DFT results

crystal; space group; case; functional; calculated minimum direct band gap [eV]
InTaO4; No. 65; +1.5% shear deformation between [010] and [100]; HSE06; 4.148
Mg2STe; No. 160; -; LAK; 2.228
InSBr; No. 12; -; DD-PBE0; 3.610
Tl2PdHgBr6; C2/m; on the lattice of Tl2PdHgCl6; HSE06; 2.133